First-principles data

Compound  Symmetry  Case  Functional  Electron affinity [eV]
cubic Cs2KRhCl6 (1 1 0)  Fm-3m  film 7.4 angstroms in thickness  r2SCAN  3.59
Cd2HgSe2Te  P3m1  (11-20) surface, 8.8 Å film  vdW-DF3-opt1  4.54
monoclinic Mg2Cd2STe3 (0 1 0)  Cm  film 8.9 angstroms in thickness  HISS  3.35
tetragonal YScN2 (0 0 1)  I41/amd  film 11.6 angstroms in thickness  rev-vdW-DF2  3.43
tetragonal Na3GaI4 (1 0 0)  I4/mmm  film 12.8 angstroms in thickness  HSE06  2.11
Mg2Si  Fm-3m  (311) surface, 22.9 Å film  LDA  3.84
orthorhombic ordered Sc0.6Ga0.4N (0 1 0)  Immm  film 8.9 angstroms in thickness  HSE06  2.58
tetragonal In2GaPSb2 (1 0 0)  I-4m2  film 10.9 angstroms in thickness  LDA  4.39